When MgRu$_{2}$Ge (space group Fm$\bar{3}$m) is calculated with r2SCAN meta-GGA, the net magnetic moment is 0.00 μB/atom. We ran HSE06 hybrid DFT on CdInAlTe4 (space group I-4) and found that its net magnetic moment is 0.00 μB/atom. When NdRu2BeGaGe (space group P4mm) is calculated with DFT (PBE) (remark: 4f moments left out), the net magnetic moment is 0.00 μB/atom. When KCr$_{2}$OF$_{5}$ (space group P4/mmm) is calculated with PBE+U, the net magnetic moment is 0.00 μB/atom. We ran r2SCAN meta-GGA on Lu$_{2}$BeO$_{4}$ (space group Pnma) and found that its net magnetic moment is 0.00 μB/atom. When Eu3Be2Si4 (space group P-62m) is calculated with r2SCAN meta-GGA, the net magnetic moment is 2.38 μB/atom. We ran r2SCAN meta-GGA on LiCo$_{2}$Ge$_{4}$ (space group R$\bar{3}$m) and found that its net magnetic moment is 0.00 μB/atom. When wurtzite cadmium(II) selenide is calculated with DFT (PBE), the net magnetic moment is 0.00 μB/atom. When IrOsO$_{4}$ (space group Cmmm) is calculated with r2SCAN meta-GGA, the net magnetic moment is 0.00 μB/atom. We ran HSE06 hybrid DFT on rhombohedral CaMnTc2O6 (space group R3) and found that its net magnetic moment is 0.50 μB/atom. Experimentally, Fe3PtN (Pm-3m) has a saturation moment per atom of 1.55 μB. We ran r2SCAN+rVV10 on Fe3PtN (space group Pm-3m) and found that its net magnetic moment is 1.74 μB/atom. When K$_{6}$VBiTe$_{3}$ (space group P6$_{3}$mc) is calculated with r2SCAN meta-GGA (remark: the magnetic order is undecided), the net magnetic moment is 0.18 μB/atom.